With SevenNet-0 (machine-learned potential), we obtain for SbTaTi in I4/mmm a lowest optical phonon at the zone centre (negative if imaginary) of 57.65 cm⁻¹.

Calculations on NbRu₂ in Fd-3m with DFT-PBEsol yield a lowest optical phonon at the zone centre (negative if imaginary) of -120.5 cm⁻¹.

Calculations on LuScN2 in Cmmm with DFT-PBEsol yield a lowest optical phonon at the zone centre (negative if imaginary) of 125.7 cm⁻¹.

With DFT-HSE06, we obtain for Ag2ZnSiS2Se2 in Fmm2 a lowest optical phonon at the zone centre (negative if imaginary) of 45.37 cm⁻¹.

With DFT-r2SCAN, we obtain for CrFeW₂ in Fm-3m a lowest optical phonon at the zone centre (negative if imaginary) of 162.9 cm⁻¹.

Calculations on Ir2CuPtAl4 in C222 with PET-OMat-S (machine-learned potential) yield a lowest optical phonon at the zone centre (negative if imaginary) of 73.47 cm⁻¹.

Calculations on Co₃NiRh₂ in C2/m (+1% strain applied along the [001] axis) with SevenNet-l3i5 (machine-learned potential) yield a lowest optical phonon at the zone centre (negative if imaginary) of 92.55 cm⁻¹.

Calculations on As₂BaCa in P-6m2 (+2% [1-100] uniaxial strain, lateral dimensions fixed) with DFT-HSE06 yield a lowest optical phonon at the zone centre (negative if imaginary) of 93.99 cm⁻¹.

With DFT-PBEsol, we obtain for CaGaRh in P4/nmm a lowest optical phonon at the zone centre (negative if imaginary) of 118.6 cm⁻¹.

With r2SCAN+D3(BJ), we obtain for S₅SeSn₂Zr in P3m1 (+0.8% biaxial strain parallel to (0001)) a lowest optical phonon at the zone centre (negative if imaginary) of 21.56 cm⁻¹.

Calculations on CdSSeZn in Cm (-1% biaxial strain parallel to (001)) with DFT-r2SCAN yield a lowest optical phonon at the zone centre (negative if imaginary) of 39.96 cm⁻¹, a mean electronic relative permittivity of 5.891 and a long-wavelength refractive index (mean over directions) of 2.427.

With MACE-MPA-0 (machine-learned potential), we obtain for Cd₂HgS₄Zn in P3m1 a lowest optical phonon at the zone centre (negative if imaginary) of 25.42 cm⁻¹.

With DFT-r2SCAN, we obtain for CsHSn in Ama2 a lowest optical phonon at the zone centre (negative if imaginary) of 38.53 cm⁻¹.

With DFT-r2SCAN, we obtain for Ca2C3 in Pnnm a lowest optical phonon at the zone centre (negative if imaginary) of 51.99 cm⁻¹, a mean electronic relative permittivity of 5.592 and a long-wavelength refractive index (mean over directions) of 2.365.

With DFT-PBEsol, we obtain for CdMgSSe in P-4m2 a lowest optical phonon at the zone centre (negative if imaginary) of 42.93 cm⁻¹, a mean electronic relative permittivity of 5.532, a long-wavelength refractive index (mean over directions) of 2.352 and a birefringence (extraordinary less ordinary index) of -0.024.

Calculations on CdLa₃O in Pm-3m with SG4 yield a lowest optical phonon at the zone centre (negative if imaginary) of 71.18 cm⁻¹.

Calculations on BaCa3Se4 in P4/mmm with DFT-r2SCAN yield a lowest optical phonon at the zone centre (negative if imaginary) of 47.95 cm⁻¹, a mean electronic relative permittivity of 5.009, a long-wavelength refractive index (mean over directions) of 2.238 and a birefringence (extraordinary less ordinary index) of -0.001.

In the lab, InAs0.8P0.2 (alloy, F-43m) shows a thermal conductivity of 15 W/(m K) (polycrystal, 300 K, melt-grown). With DFT-PBEsol, we obtain for As₄In₅P in Imm2 a lowest optical phonon at the zone centre (negative if imaginary) of 42.78 cm⁻¹, a mean lattice thermal conductivity at 300 K of 20.59 W/(m K) and a mean lattice thermal conductivity at 300 K with a single isotope of each element of 20.62 W/(m K).

Calculations on PtSrZn in P6₃/mmc with SevenNet-l3i5 (machine-learned potential) yield a lowest optical phonon at the zone centre (negative if imaginary) of 49.24 cm⁻¹.

In the lab, unstrained CaWO4 (scheelite, I41/a) shows an electronic permittivity of 3.75 (along c) and a refractive index of 1.92 (at 589 nm, mean index). With DFT-r2SCAN, we obtain for CaWO4 in I41/a (+0.75% shear strain between [001] and [110]) a lowest optical phonon at the zone centre (negative if imaginary) of 84.80 cm⁻¹, a mean electronic relative permittivity of 3.606 and a long-wavelength refractive index (mean over directions) of 1.899.

With GFN1-xTB (tight binding), we obtain for epsilon-OTi (+1.5% biaxial strain parallel to (0001)) a lowest optical phonon at the zone centre (negative if imaginary) of 149.0 cm⁻¹.

With DFT-r2SCAN, we obtain for NaLi2Zr3Rh3Sn3 in Imm2 (at 6 GPa) a lowest optical phonon at the zone centre (negative if imaginary) of 104.8 cm⁻¹.

With DFT-PBEsol, we obtain for MgBaSi in P4/nmm a lowest optical phonon at the zone centre (negative if imaginary) of -80.78 cm⁻¹.

Calculations on Au₃Ta in Pmmn with PET-OMat-S (machine-learned potential) yield a lowest optical phonon at the zone centre (negative if imaginary) of 56.78 cm⁻¹.

Calculations on CaRu₂Sb₂ in I4/mmm (lattice parameters set to LaRu₂Sb₂ values) with HSEsol yield a lowest optical phonon at the zone centre (negative if imaginary) of 109.7 cm⁻¹.

Calculations on Cd₅STe₄ in I-4 (shear strain of +3.38% between the [001] and [110] directions) with Stillinger-Weber (force field) yield a lowest optical phonon at the zone centre (negative if imaginary) of 73.03 cm⁻¹.

With DFT-PBEsol, we obtain for PtRu₃ in Pm-3m a lowest optical phonon at the zone centre (negative if imaginary) of 134.7 cm⁻¹.

With DFT-PBEsol, we obtain for BiF₄Fr₂H₂K in I4/mmm a lowest optical phonon at the zone centre (negative if imaginary) of -51.39 cm⁻¹, a mean electronic relative permittivity of 3.156, a long-wavelength refractive index (mean over directions) of 1.777 and a birefringence (extraordinary less ordinary index) of 0.202.

With Hartree-Fock, we obtain for Ca₂O₆SrW in C2/m a lowest optical phonon at the zone centre (negative if imaginary) of 71.68 cm⁻¹.

Calculations on CdNbPt2 in P4/mmm with PET-OMAD-S (machine-learned potential) yield a lowest optical phonon at the zone centre (negative if imaginary) of 83.73 cm⁻¹.

With PET-OMat-S+D3(BJ) (machine-learned potential), we obtain for Al₅AsSb₄ in I-4 a lowest optical phonon at the zone centre (negative if imaginary) of 80.09 cm⁻¹, a mean lattice thermal conductivity at 300 K of 28.38 W/(m K), a lattice thermal conductivity across the c axis at 300 K of 28.76 W/(m K), a lattice thermal conductivity along the c axis at 300 K of 27.63 W/(m K) and a mean lattice thermal conductivity at 300 K with a single isotope of each element of 28.77 W/(m K).

Calculations on CuF₃ in P6₃22 (-2% biaxial strain parallel to (10-10)) with DFT-r2SCAN yield a lowest optical phonon at the zone centre (negative if imaginary) of 167.4 cm⁻¹.